Crystal, Symmetry, System, Functional, Result, measured
Hf2Cd, I4/mmm, -, PBEsol, lowest Γ-point phonon frequency excluding acoustic modes (imaginary reported as negative) 90.06 cm-1, -
Mg3ZnO4, #65, -, SevenNet-0 (machine-learned potential), lowest Γ-point phonon frequency excluding acoustic modes (imaginary reported as negative) 149.3 cm-1, -
PbGeO2, #36, -, MACE-MPA-0 (machine-learned potential), lowest Γ-point phonon frequency excluding acoustic modes (imaginary reported as negative) -88.42 cm-1, -
Hf3ZrS5Se3, #8, -, PET-OMat-S+D3(BJ) (machine-learned potential), lowest Γ-point phonon frequency excluding acoustic modes (imaginary reported as negative) 26.85 cm-1, -
Ge3Si5, #8, "+1.5% uniaxial strain along [100], other dimensions held", PET-OMat-S (machine-learned potential), lowest Γ-point phonon frequency excluding acoustic modes (imaginary reported as negative) 79.77 cm-1, -
boron nitride, #216, "+2% biaxial strain in the (001) plane, other dimensions held", PBE+D4, lowest Γ-point phonon frequency excluding acoustic modes (imaginary reported as negative) 992.0 cm-1; average high-frequency dielectric constant 4.644, "unstrained BN (zincblende, F-43m): electronic permittivity = 4.5"
In2PAs, #156, -, GFN1-xTB (tight binding), lowest Γ-point phonon frequency excluding acoustic modes (imaginary reported as negative) 30.84 cm-1, -
SnTi2O6, #21, on the lattice of GeTi2O6, PBE, lowest Γ-point phonon frequency excluding acoustic modes (imaginary reported as negative) -130.1 cm-1; average high-frequency dielectric constant 3.250, -